Y-Ag-Au compound YAgAu in Cmcm
functional: r2SCAN
interband ε2 at 3 eV: 10
interband ε2 at 5 eV: 7.1